Simulation summary

| formula | symmetry | system | method | result |
|---|---|---|---|---|
| Nb₃Sb₂ | #166 | at 4 GPa | WC | calculated electronic band gap 0.00 eV |
| Cs3KAg2P2 | Pm | - | TPSS | formation energy from the elements -0.29 eV atom⁻¹ |